DFT results

crystal & system & functional & remark & E$_B$(N 1s) (adsorbate-free surface E$_{vac}$ = 0, calibrated to one experimental line) [eV] & ΔBE(N 1s) vs. the substrate peak [eV] \\
\hline
bare β-Si3N4(0001) & surface N atom (bonded to 2 Si, and to Si of the adsorbate; 0.1 Å below the adsorbate-free surface's top heavy atom) beside reacted SiH(NMe2)3 (split into C6H18N3Si (on N and Si) and H (on N)), coverage 0.67 per nm² & HSE06 ΔSCF on r2SCAN+rVV10 geometries & its lab check passed, but had no case like this; the surface is metastable, as it has a lower form; other products may be lower & 403.23 & 0.57 \\